Compound, Space group, Theory, V/N [A^3/atom]
ordered InP0.5As0.5, P3m1, DFT (LDA), 26.2